r2SCAN+rVV10 run on 2,2,6,6-tetramethyl-3,5-heptanedione (enol) adsorbed on Mo(110), with half a layer of O in threefold hollows (2×1), molecular adsorbate, areal density 0.55 nm⁻² (remark: at best metastable, as a reacted form is lower in r2SCAN+rVV10) finished: shortest O_ads–Mo_surf bond distance = 2.24 Å, largest O-H bond length change upon adsorption = -0.047 Å, largest C-O bond length change upon adsorption = 0.017 Å, largest Δr(C–C) upon adsorption = -0.012 Å